Computed values

formula & symmetry & system & theory & remark & result \\
\hline
α-Al$_2$O$_3$ & - & substitutional Hf on the Al site complexed with substitutional Zr on the Al site, charge +1, spin 1/2, about C3 symmetry, nucleus: Hf with 6 O at 2.00 to 2.13 Å, part of the defect, 2.75 Å from the atom with the most spin & r2SCAN on HSE06 geometries & hardly checked against measurements for such a metal; the orbital term is left out, and may be large; the isotropic part lacks core polarization & ¹⁷⁷Hf isotropic hyperfine parameter a$_{iso}$ 1.79 MHz; dipolar ¹⁷⁷Hf hyperfine coupling constant T (A∥ = a$_{iso}$ + 2T) 3.27 MHz \\
cubic ZrC & #225 & Nb impurity, chemical-potential range limited by precipitation of the pure elements or by vacancies forming spontaneously, without other compounds as competing phases & PBEsol on r2SCAN geometries & not checked against measurements & activation energy for interstitial diffusion at equilibrium under Zr-rich conditions, referenced to the most stable site 10.41 eV; activation energy for interstitial diffusion at equilibrium under C-rich conditions, referenced to the most stable site 11.38 eV \\
adsorbed CH$_3$CH(CH$_2$)CH$_3$ on Al/Cu-terminated θ-CuAl$_2$(101) & - & simulation cell of 1.41 nm² in the surface plane & r2SCAN+rVV10//rev-vdW-DF2 & not checked against measurements & average formation energy per adsorbed species at 0.7 per square nanometre, relative to CH$_4$ and H$_2$ in the gas phase 2.20 eV; average formation energy per adsorbed species at 1.4 per square nanometre, relative to CH$_4$ and H$_2$ in the gas phase 2.19 eV; average formation energy per adsorbed species at 2.1 per square nanometre, relative to CH$_4$ and H$_2$ in the gas phase 2.16 eV; average formation energy per adsorbed species at 2.8 per square nanometre, relative to CH$_4$ and H$_2$ in the gas phase 2.14 eV; average formation energy per adsorbed species at 3.6 per square nanometre, relative to CH$_4$ and H$_2$ in the gas phase 2.14 eV; average formation energy per adsorbed species at 4.3 per square nanometre, relative to CH$_4$ and H$_2$ in the gas phase 2.16 eV \\
rutile GeO$_2$ & - & substitutional As on the Ge site complexed with substitutional As on the Ge site, minimum-energy configuration at every charge state & r²SCAN & not checked against measurements & relaxation volume in charge state 0 9.5 Å³; dE_f/dε for biaxial strain in the (001) plane, tension positive, q = 0 -124 meV/%; strain coefficient of the formation energy for uniaxial stress along [100], tension positive, charge state q = 0 -33 meV/% \\